Calculated properties

formula & case & method & remark & result \\
\hline
Si at the [1$\bar{2}$10](10$\bar{1}$1) STGB in hcp Ru (tilt axis [1$\bar{2}$10], boundary plane (10$\bar{1}$1)) & optimal segregation site, A = 0.66 nm² per solute atom & r2SCAN & - & d$_{min}$(Si-Ru) at the Si solute 2.50 Å; net atomic charge of the Si solute (Bader) 0.40 e; Voronoi cell volume of the Si solute 12.9 Å³ \\
Si at the coincidence interface of Ru(0001) with N-terminated wurtzite AlN(000-1) & most stable site, one solute atom per 0.76 nm², matched at 4:3 surface cells, rotated by 30°, AlN strained by 0.5% and 0.5% & r2SCAN & an idealized interface, with no sites tried inside the AlN & d$_{min}$(Si-Ru) at the Si solute 2.42 Å; d$_{min}$(Si-N) at the Si solute 3.01 Å; net atomic charge of the Si solute (Bader) 0.76 e; Voronoi cell volume of the Si solute 13.4 Å³ \\